According to HSE06+D3, AlFO (Pmmn, no. 59) has an E_form of -3.37 eV atom⁻¹.
At the r2SCAN meta-GGA level, Ni3BH2 (Cmcm) shows a crystallographic density D_x of 7.57 g/cc, a cohesive energy of 4.23 eV atom⁻¹ and a DOS at E_F of 0.315 per eV per atom.